At the r²SCAN+U level, the (22-1) surface plane of sodium chromium pyrophosphate (C2, #5) (remark: may be polar) shows a surface energy of 1.13 J/m2.